Computed values

Task: estimate the DFT-HSE06 result for regular lanthanum-oxygen bond near the interface of amorphous La2O3 on amorphous HfO2 (0.9 Å into the amorphous HfO2 from interface 1, total charge 0, reaction: La-O + H2 → La-H + H-O) (remark: one path at one site in one model; the H2 is bound to the site; not checked against measurements).
Answer: formation energy of the initial state from the neutral site and gas-phase H2 1.26 eV, ΔETS vs. neutral site + H2(g) 1.71 eV and EFS − E(site⁰) − E(H2, gas) 1.36 eV

Task: estimate the RPBE result for a regular Si-O bond near the interface of amorphous-SiO2-supported orthorhombic HfO2(100) (0.6 Å into the amorphous SiO2 from interface 1, total charge 0, reaction: Si-O + H2 → Si-H + H-O) (remark: one path at one site in one model; may include a change elsewhere in the stack; not checked against measurements).
Answer: formation energy of the initial state from the neutral site and gas-phase H2 0.10 eV, ΔETS vs. neutral site + H2(g) 2.90 eV and EFS − E(site⁰) − E(H2, gas) 2.31 eV

Q: What does HISS give for near-interfacial oxygen vacancy in the Al2SiO5/GaN(0001) system (2.4 Å into the amorphous Al2SiO5 from interface 1, the Ga face, (0001), of GaN against Al2SiO5, total charge 0, reaction: Si-Si + H2 → Si-H + H-Si) (remark: one path at one site in one model; the reactants have a lower arrangement; not checked against measurements)?
A: The formation energy of the initial state from the neutral site and gas-phase H2 is 1.16 eV.

Task: estimate the HISS result for an O vacancy near the interface of SiO2 on the polar faces of 4H-SiC (2.6 Å into the amorphous SiO2 from interface 2, the C face, (000-1), of 4H-SiC against SiO2, total charge 0, reaction: Si-Si + H2 → Si-H + H-Si) (remark: one path at one site in one model; not checked against measurements).
Answer: formation energy of the initial state from the neutral site and gas-phase H2 0.05 eV, ΔETS vs. neutral site + H2(g) 2.14 eV and EFS − E(site⁰) − E(H2, gas) -1.75 eV

Q: What does RPBE give for the oxygen vacancy near the interface between Al2O3 and In-terminated InP(001) (0.1 Å into the amorphous Al2O3 from interface 1, the upper cation-terminated (001) face of InP against Al2O3, total charge 0, reaction: the O vacancy + H2 → 2 H on its cations) (remark: one path at one site in one model; not checked against measurements)?
A: The formation energy of the initial state from the neutral site and gas-phase H2 is 1.16 eV and the ΔETS vs. neutral site + H2(g) is 2.11 eV.